r2SCAN + spin-orbit coupling predicts that monoclinic bismuth selenide [P2$_{1}$/m] (remark: The undoped crystal's own electrons and holes change the coefficient by 10 μV/K or more up to 10¹⁹ per cm³ at 600 K and up to 10²⁰ at 900 K, and the second set's often at heavier doping and lower temperature too. Those values, of which some even have their sign reversed, hang on the gap, and on giving electrons and holes the same relaxation time. r2SCAN usually makes a gap too narrow. HSE06 gives these bands a gap of 0.62 eV) has a thermopower S at 900 K (undoped, direction of second-highest electrical conductivity) of 14 μV K⁻¹. HSE06 + spin-orbit coupling predicts that monoclinic AsSeI [P2$_{1}$/c] has a S (undoped, highest-σ direction, 900 K) of -752 μV K⁻¹ and a thermoelectric power of the undoped crystal along its least conducting principal axis at 900 K of -410 μV K⁻¹. r2SCAN + spin-orbit coupling gives tetragonal Ca$_{4}$SbPO [I4mm] a Seebeck tensor component S$_{aa}$ at 600 K without doping of -311 μV K⁻¹ and a thermoelectric power of the undoped crystal parallel to the c axis at 600 K of -464 μV K⁻¹. r2SCAN + spin-orbit coupling predicts that triclinic Sr$_{4}$Sn$_{4}$O$_{11}$ [P1] has a Seebeck coefficient at zero doping and T = 900 K of -8 μV K⁻¹.